DFT results

Calculations on a two-dimensional (2D) nanosheet of monoclinic NiNb$_2$S$_4$Se$_2$ (space group C2/m) (thickness 1 layer) with rVV10 yield a density of states within about 0.2 eV of the Fermi level of 0.206 states/eV per atom.
With DFT-HSE06, we obtain for the (110) surface of AgCu3 (space group P4/mmm) (9.5 Å film) a density of states within about 0.2 eV of the Fermi level of 0.218 states/eV per atom.
Calculations on the (10-10) surface of BaSr (space group P-3m1) (11.0 Å film) with WC (remark: doubtful) yield a density of states within about 0.2 eV of the Fermi level of 1.891 states/eV per atom.
Calculations on the (100) surface of MgRu2Sn2 (space group P4/mbm) (7.4 Å film) with DFT-HSE06 yield a density of states within about 0.2 eV of the Fermi level of 0.668 states/eV per atom.
With SG4, we obtain for the (0 1 0) orthorhombic HfSb$_2$ surface (space group Pnnm) (film thickness 3.7 Å) (remark: doubtful) a density of states within about 0.2 eV of the Fermi level of 1.021 states/eV per atom.
Calculations on the (10-11) surface of Nb6Cr7 (space group R-3m) (8.3 Å film) with DFT-HSE06 yield a density of states within about 0.2 eV of the Fermi level of 0.720 states/eV per atom.
With DFT-HSE06, we obtain for tetragonal MgY$_3$Ir$_2$ (space group P4/mmm) a density of states within about 0.2 eV of the Fermi level of 0.477 states/eV per atom.
Calculations on the (1 0 0) orthorhombic BaBi$_5$ surface (space group Immm) (film thickness 7.6 Å) with DFT-HSE06 yield a density of states within about 0.2 eV of the Fermi level of 0.592 states/eV per atom.
Calculations on a (110) film of TiNbMnRu (about 9 Å thick, with Co for the outermost Mn) with DFT-HSE06 (remark: doubtful) yield a density of states within about 0.2 eV of the Fermi level of 0.497 states/eV per atom.
Calculations on the (1 1 0) tetragonal Ti$_4$MoIr$_5$ surface (space group P4/mmm) (film thickness 4.0 Å) with DFT-r2SCAN (remark: doubtful) yield a density of states within about 0.2 eV of the Fermi level of 0.832 states/eV per atom.
With SG4, we obtain for a (001)-cut slab of Au$_4$Ag$_3$In$_2$ (~8 Å thick, indexed on the ordered crystal's axes, outermost Ag replaced by Cu) a density of states within about 0.2 eV of the Fermi level of 0.311 states/eV per atom.
Calculations on tetragonal Ta$_8$Ir (space group I4/mmm) with DFT-PBEsol yield a density of states within about 0.2 eV of the Fermi level of 0.859 states/eV per atom.
With r2SCAN+rVV10, we obtain for the (1 1 0) tetragonal V$_5$Cr$_3$ surface (space group P4/mmm) (film thickness 8.2 Å) a density of states within about 0.2 eV of the Fermi level of 1.025 states/eV per atom.
With OFR2, we obtain for the (1 0 0) tetragonal SrCuGaN surface (space group P4/nmm) (film thickness 11.2 Å) a density of states within about 0.2 eV of the Fermi level of 0.255 states/eV per atom.
Calculations on the (1 0 0) tetragonal BaScSi surface (space group P4/nmm) (film thickness 9.5 Å) with DFT-PBEsol yield a density of states within about 0.2 eV of the Fermi level of 1.227 states/eV per atom.
With DFT-HSE06, we obtain for the (001) surface of W3Mo2Ge2Si8 (space group C2/m) (11.4 Å film) a density of states within about 0.2 eV of the Fermi level of 0.296 states/eV per atom.
With DFT-HSE06, we obtain for the (1 1 0) tetragonal MgSc$_3$Au$_2$ surface (space group P4/mmm) (film thickness 9.7 Å) a density of states within about 0.2 eV of the Fermi level of 0.660 states/eV per atom.
With DFT-HSE06, we obtain for the (1 0 1) tetragonal La$_2$Ta$_2$O$_5$Se$_2$ surface (space group I4/mmm) (film thickness 12.0 Å) a density of states within about 0.2 eV of the Fermi level of 0.293 states/eV per atom.
Calculations on Mg4Rh5Ge (space group P4/mmm) with DFT-PBEsol yield a density of states within about 0.2 eV of the Fermi level of 0.475 states/eV per atom, a shear modulus (Hill average) of 69.78 GPa, a Young's modulus (Hill average) of 179.7 GPa, an elastic constant C11 of 233.1 GPa, an elastic constant C12 of 105.3 GPa and an elastic constant C13 of 100.1 GPa.
Calculations on Heusler MgNi$_2$In with MGGAC yield a density of states within about 0.2 eV of the Fermi level of 0.582 states/eV per atom and a mean Fermi velocity of 5.839 10⁵ m/s.
With r2SCAN+SOC, we obtain for the (100) surface of Y2Pt6Si (space group C2/m) (9.3 Å film) a density of states within about 0.2 eV of the Fermi level of 0.491 states/eV per atom.
With vdW-DF-C09, we obtain for the (001) surface of Mg4In3Ga2 (space group C2/m) (8.9 Å film) (remark: doubtful) a density of states within about 0.2 eV of the Fermi level of 0.533 states/eV per atom.
With r2SCAN+SOC, we obtain for the (10$\bar{1}$0) hexagonal ScPd$_2$Sn surface (space group P6$_3$/mmc) (film thickness 7.7 Å) a density of states within about 0.2 eV of the Fermi level of 0.682 states/eV per atom.
With DFT (LDA), we obtain for the (1 0 0) orthorhombic ordered Hf$_{0.5}$Zr$_{0.5}$N surface (space group Pmmn) (film thickness 14.1 Å) a density of states within about 0.2 eV of the Fermi level of 0.424 states/eV per atom.